r²SCAN+U gives MgCm2VO6 (space group C2/m) an energy above hull (E_hull) of 11 meV/atom, a crystallographic density Dx of 9.53 g cm⁻³, a net magnetisation of 1 μB per formula unit and a heat of formation with spin-orbit effects included of -3.195 eV atom⁻¹.
DFT (r2SCAN) predicts that MoTa6 (space group R-3m, No. 166) has an interband imaginary permittivity ε″ at 3 eV of 17 and an interband imaginary permittivity ε″ at 5 eV of 17.
DFT (r2SCAN) gives Au6Bi2Si (space group Fm-3m, No. 225) a Bi 6p PDOS per atom integrated over occupied states of 3.1 and a band center ε_6p − EF of occupied Bi states of -3.63 eV.
r²SCAN+U gives Cu4MgGa2Al2O4(AsO4)4 (space group P1) a ΔEf of -1.76 eV atom⁻¹.
DFT (r2SCAN) predicts that MgPt5Te (space group P4/mmm, No. 123) has an interband imaginary permittivity ε″ at 3 eV of 14 and an interband imaginary permittivity ε″ at 5 eV of 5.6.
DFT (r2SCAN) predicts that B2Hf2Ru5Zr (space group P4/mbm, No. 127) has a free-carrier plasma frequency of 3.41 eV, a square root of the mean-square Fermi velocity of 3.28 ×10⁵ m/s, a ρ·λ of 15.2 ×10⁻¹⁶ Ω m², a minimum unscreened plasma frequency of 3.06 eV, a largest intraband plasma frequency of 4.03 eV and a resistivity scaling figure of merit ρλ for the best axis of 11.1 ×10⁻¹⁶ Ω m².
DFT (r2SCAN) gives BiPd2Sr (space group Pna2_1, No. 33) a Pd 4d PDOS per atom integrated over occupied states of 9.5, a band center ε_4d − EF of occupied Pd states of -2.85 eV, a Bi 6s PDOS per atom integrated over occupied states of 1.7, a band center ε_6s − EF of occupied Bi states of -11.57 eV, a Bi 6p PDOS per atom integrated over occupied states of 3.8 and a band center ε_6p − EF of occupied Bi states of -3.24 eV.
r²SCAN+rVV10 gives Bi2S6ScTl3 (space group C2/m, No. 12) a bismuth electric field gradient (Vzz) of -0.82 ×10²¹ V/m², an asymmetry parameter of the electric field gradient at Bi of 0.60, an abs(CQ) for Bi of 8.38 MHz, a highest Bi NQR frequency of 1.36 MHz, a scandium electric field gradient (Vzz) of 0.57 ×10²¹ V/m² and an asymmetry parameter of the electric field gradient at Sc of 0.70.
r²SCAN+rVV10 gives GeIn2Na2Se6 (space group Cc, No. 9) a bulk-to-shear modulus ratio of 2.43, a longitudinal wave velocity of 2.82 km s⁻¹, a shear wave velocity of 1.45 km s⁻¹, an average elastic wave velocity vm of 1.63 km s⁻¹, a Debye temp. of 159 K and a κL,min of 0.34 W/m·K.
r²SCAN+rVV10 predicts that Ba2K3Te6U (space group C2/m, No. 12) has a me* at 3° from a of 2.8 m_e, an electron m* (∥ b) of 6.0 m_e and an effective electron mass at 3° to the ab-plane normal of 14 m_e.
r²SCAN+rVV10 predicts that Al2Ba2MgSb4 (space group C2/m, No. 12) has a dNN(Al–Sb) of 2.61 Å, a dNN(Mg–Sb) of 2.97 Å and a dNN(Ba–Sb) of 3.53 Å.
DFT (r2SCAN) predicts that In11Sr3 (space group Immm, No. 71) (remark: metallic, and in good metals electrons carry most of the heat) has an electronic thermal conductivity LσT at 300 K (Wiedemann–Franz) of 20 W/m·K, a bulk-to-shear modulus ratio of 3.20, a longitudinal wave velocity of 2.99 km s⁻¹, a shear wave velocity of 1.40 km s⁻¹, an average elastic wave velocity vm of 1.58 km s⁻¹, a Debye temp. of 154 K and a κL,min of 0.35 W/m·K.
r²SCAN+rVV10 gives PbRa3Se4 (space group Cmmm, No. 65) an electron effective mass of 0.35 m_e.
r²SCAN+rVV10 predicts that K2MgSe4Zn2 (space group C2/m, No. 12) has a potassium electric field gradient (Vzz) of -0.64 ×10²¹ V/m², an asymmetry parameter of the electric field gradient at K of 0.33, an abs(CQ) for K of 0.940 MHz, a highest K NQR frequency of 0.479 MHz, a magnesium electric field gradient (Vzz) of 2.34 ×10²¹ V/m² and an asymmetry parameter of the electric field gradient at Mg of 0.09.
DFT (r2SCAN) gives Ta6PtIn (space group Pm-3) a tantalum electric field gradient (Vzz) of -9.46 ×10²¹ V/m², an asymmetry parameter of the electric field gradient at Ta of 0.44, an abs(CQ) for Ta of 725 MHz, a highest Ta NQR frequency of 152 MHz, a platinum electric field gradient (Vzz) of 0.00 ×10²¹ V/m² and an indium electric field gradient (Vzz) of 0.00 ×10²¹ V/m².
DFT (r2SCAN) gives Er3NdS6 (space group P2_1/m, No. 11) a ⟨q_Bader⟩(Nd) of 1.97 e, a ⟨q_Bader⟩(Er) of 1.98 e and a ⟨q_Bader⟩(S) of -1.32 e.